| compound | theory | shortest distance across the interface [angstrom] | interface dipole Δ [eV] |
|---|---|---|---|
| CuAu3(110) on KNO3(11-20) | r2SCAN+rVV10 | 2.04 | 1.26 |